DFT-PBEsol gives the band of the bend of SiH bonded to three Si (2 modes per cell) at the reacting site after the step Si-H* + HfBr4 → Si-HfBr3* + HBr on (2×1)-reconstructed Si(100) surface with each dimer atom capped by a single H (1.2 nm² per periodic cell) (remark: not checked against measurements; the product may have lower forms; rough, from few k-points) an infrared intensity (per cell, summed over both in-plane directions) of 550 km/mol.
r2SCAN+rVV10 gives the band of the O-H stretch of hydrogen-bonded OH bonded to Si (2 modes per cell) at the reacting site before the step Hf-O-H* + SiCl4 → Hf-O-SiCl3* + HCl (earlier: HfCl4 binds at O-H and loses Cl as HCl, then H2O replaces the grafted group's Cl with OH, releasing HCl (three times)) on Q³ α-cristobalite SiO₂(101) surface (4.9 SiOH nm⁻²) (1.6 nm² per periodic cell) (remark: not checked against measurements) an infrared intensity (per cell, field normal to the surface) of 440 km/mol.